compound  symmetry  theory  remark  shortest distance from Ti to another atom [Å]
TiSrO3  Amm2, no. 38  PBEsol  doubtful  1.903